1. a regular Si-O bond near the interface of SiO2 on the polar faces of 4H-SiC (model 4), 1.4 Å into the amorphous SiO2 from interface 1, the Si face, (0001), of 4H-SiC against SiO2, total charge 0, reaction: Si-O + H2 → Si-H + H-O: r²SCAN (remark: one path at one site in one model; only H's modes are counted; not checked against measurements) ZPE correction to the forward barrier (H) 0.088 eV, ZPE correction to E_a,fwd with D in place of H 0.062 eV, ΔZPE‡_rev (H) -0.131 eV, ZPE(transition state) − ZPE(final state) for deuterium -0.093 eV, ΔZPE of reaction for H 0.219 eV, ZPE(final state) − ZPE(initial state), D isotope 0.155 eV
2. La substituted at the Ta position in non-crystalline TaC, mean over sites: RPBE on r²SCAN geometries (remark: not checked against measurements; a learned potential made the glass) energy of substitution with La and Ta chemical potentials taken from the bulk elements 1.53 eV
3. amorphous multicomponent oxide with In, Ga and Zn cations in a mole ratio of 2:1:3, O atom (neighbours Zn at 2.03 Å (which has 4 O), In at 2.10 Å (5 O), Zn at 2.17 Å (5 O), In at 2.17 Å (6 O); 3.36 Å from the defect) at an O vacancy (charge 0; the missing O was bonded to 2 In and 2 Zn; nearest metals Zn at 1.4 Å, In at 1.8 Å, Zn at 1.9 Å, In at 2.5 Å and In at 3.5 Å): r²SCAN with half a core hole (remark: such values missed their lab check; a learned potential made the glass) O K-edge XAS onset shift vs. the same atom in the defect-free structure -0.47 eV, centre-of-gravity shift of the O K-edge absorption spectrum with respect to the same atom in the defect-free cell 0.07 eV
4. O vacancy near the interface of Hf0.5Zr0.5O2/SiO2 on Si(001), 0.9 Å into the amorphous SiO2 from interface 2, the first interface of SiO2 with Hf0.5Zr0.5O2, at a site bonded to 1 Si + 1 Zr: HSE06 (remark: one site in one model) total spin magnetic moment (q = +2) 0.00 μB, shortest distance between neighboring atoms across the vacancy, Si-Zr, charge state +2 5.33 Å
5. Ti2AlC [P63/mmc], interstitial Sn: RPBE on r²SCAN geometries (remark: not checked against measurements; it pushes an atom of Al off its site) Sn defect formation energy (reference: elemental bulk Sn) 0.41 eV
6. surface-hydroxylated anatase TiO2(001) (4.7 OH_t/nm²), N atom (in C2H8N, which has no bond to the surface; bonded to 2 H and 2 C; donating 2 H bonds to O) of reacted HNMe2 (turned into C2H8N (with H from the slab, with no bond to the surface)), coverage 0.78 per nm²: HSE06 ΔSCF on r²SCAN+rVV10 geometries (remark: the real surface's full reconstruction is left out; other products may be lower) N 1s core ionization energy (relative to the vacuum level of the surface with no adsorbate, calibrated using one experimental peak) 407.21 eV
7. a-InZnO (In:Zn = 2:1), O atom (of a hydroxyl; neighbours Zn at 2.08 Å (which has 5 O), In at 2.17 Å (6 O), In at 2.32 Å (6 O); H at 0.981 Å; 0.98 Å from the defect) at interstitial H (charge -1; as a hydroxyl; nearest metals In at 2.2 Å, In at 2.5 Å, Zn at 2.5 Å, In at 2.9 Å and Zn at 3.2 Å): r²SCAN (remark: such values missed their lab check; a learned potential made the glass; it may ionize in a larger cell; metals trap two of the electrons, and in HSE06 such forms are almost never as stable as charge +1) ¹⁷O NMR quadrupolar coupling parameter C_Q -6.07 MHz, EFG tensor asymmetry 0.50
8. Zr-for-Ti substitution at the (113) twin interface in TiSi2 with the C54 structure, one solute atom per 0.72 nm², with a the shortest axis and c the longest: PBEsol (remark: not checked against measurements) segregation energy at the most stable site, relative to a substitutional site in bulk TiSi2 (negative = favorable segregation) -0.38 eV
9. Nb4N3 [I4/mmm], Si on N's site, the lowest of the inequivalent sites: PBEsol on r²SCAN geometries (remark: not checked against measurements) heat of solution of silicon (references: bulk Si, N2) 5.44 eV
10. SnHCl···Al(CH3)2Cl product complex formed by gas-phase ligand exchange between SnCl2 and AlH(CH3)2, singlet: ωB97X-D3(BJ) S − ΣS(free reactants) at 298 K, 1 bar -178.7 J/(mol K), chlorine–aluminum interatomic distance for the additional bond joining the reactants 2.30 Å, MBO of the extra Cl–Al bond between the two reactants 0.62, Hirshfeld charge of the first reactant fragment 0.08 e
11. α-Al2O3 [R-3c], Cl on O's site next to Zr on Al's site, charge +1, spin 1/2, about C1 symmetry: PBEsol on HSE06 geometries spin population summed over all Al atoms 0.05 electrons, spin population summed over all Cl atoms 0.06 electrons, spin population summed over all O atoms 0.26 electrons, spin population summed over all Zr atoms 0.64 electrons
12. bilayer of MoSiGeN4 (N-Si-N-Mo-N-Ge-N from the bottom) in AbBcBbA CaAbAaC stacking, sites lettered from the bottom, anions in capitals: r²SCAN+rVV10 (remark: not checked against measurements) ΔE relative to AbBcBbA BcCaCcB stacking -4.76 meV per unit cell, potential step (top vacuum minus bottom vacuum) -1195.2 mV, electron transfer from the bottom layer to the top layer 2.76 ×10¹² cm⁻²
13. potassium adatom on free-standing single-layer 1T-SnSe2: rev-vdW-DF2 stable charge state at midgap Fermi level 1 e
14. ZrO2(-111) (monoclinic, fluorinated surface, 18.0 F/nm²), reaction ZrBr2* + 2 F* → Zr vacancy + ZrF2Br2(g) at a top Zr atom (originally bonded to 6 F; already out on the surface, 6.4 Å from its lattice site), in a rebuilt form of the surface, 1.33 nm² cell: r²SCAN+rVV10 (remark: not checked against measurements; the surface has many rebuilt forms, and lower ones may exist; the surface is metastable, as it has a lower form) etch product desorption energy 2.62 eV
15. monoclinic indium gallium zinc oxide [P2/m], Al_Ga-O_i complex, Ga and Zn ordered in rows, charge -2, C1 symmetry, local vibrational mode: the 2nd highest of 3 found about its light atoms: r²SCAN (remark: the structure may be metastable in r2SCAN; may lie within the host's longitudinal optical band) normalized kinetic energy distribution (KED) weight in the mode for a neighboring O atom 1.80 Å away from the defect's Al 0.28, KE(defect Al)/KE(mode) 0.22, normalized kinetic energy distribution (KED) weight in the mode for a neighboring O atom 1.82 Å away from the defect's Al 0.10
16. amorphous multicomponent oxide with In, Ga and Zn cations in a mole ratio of 3:2:1, 11 non-hydroxyl O atoms (those within 4 Å of the defect) at interstitial H (charge -1; as a hydroxyl; nearest metals Ga at 2.4 Å, Ga at 2.5 Å, Zn at 2.5 Å, In at 2.7 Å and In at 2.7 Å): r²SCAN (remark: not checked against measurements; a learned potential made the glass; it may ionize in a larger cell; metals trap two of the electrons, and in HSE06 such forms are almost never as stable as charge +1; without the cell's charged background, about 0.2 eV higher per unit of positive charge) mean O 1s ΔBE (initial state, same atoms, defective minus defect-free) -0.10 eV